Computed values

| Formula | Symmetry | Theory | Remark | Result |
|---|---|---|---|---|
| InIrRhHf | I-4m2 | r2SCAN meta-GGA | - | shear modulus 94.6 GPa; Young's modulus 246 GPa; Poisson ratio 0.30; density 14.6 g/cm³; hydrostatic bulk modulus 205 GPa; universal anisotropy index 0.32 |
| Hf4SrS8 | R-3m | r2SCAN meta-GGA | metallic, and in good metals electrons carry most of the heat | bulk over shear modulus 1.47; longitudinal sound speed 3.95 km/s; transverse sound speed 2.36 km/s; mean sound speed 2.61 km/s; Debye temperature 266 K; minimum lattice thermal conductivity 0.57 W/(m K) |